DFT results

The (100) surface of ThCrS3 (Pnma) (3.5 Å film) was studied in hybrid DFT (HSE06) (remark: not the ground state), where its total magnetic moment per atom equals 0.80 μ_B/atom.
Within rVV10, a sheet of WMoVSe6 (Cm) (2 layers) is found to have a total magnetic moment per atom of 0.10 μ_B/atom.
Within r2SCAN+D3(BJ)-ATM, the (110) surface plane of monoclinic Rb2VF2Cl4 (C2/m) (22.4-Å-thick slab) is found to have a total magnetic moment per atom of 0.11 μ_B/atom.
Within DFT (r2SCAN), a (110) film of MnNi3Ga (film thickness ~8 Å, plane indexed on the ordered lattice, Pd replacing the outermost Ni atoms) (remark: doubtful: this method may have relaxed the cell to another structure than the given one) is found to have a total magnetic moment per atom of 0.98 μ_B/atom.
Within DFT (r2SCAN), the (10-10) surface of MnHfF6 (R-3) (6.7 Å film) is found to have a total magnetic moment per atom of 0.62 μ_B/atom.
Within DFT (PBEsol), the (110) surface of ScVFe2 (P4/mmm) (4.1 Å film) (remark: doubtful) is found to have a total magnetic moment per atom of 0.38 μ_B/atom.
The (10-10) surface plane of trigonal CdCo2F6 (P-31m) (9.0-Å-thick slab) was studied in DFT (PBEsol), where its total magnetic moment per atom equals 0.67 μ_B/atom.
MnPt7Ge2 (I4/mmm) was studied in DFT (PBEsol), where its total magnetic moment per atom equals 0.42 μ_B/atom.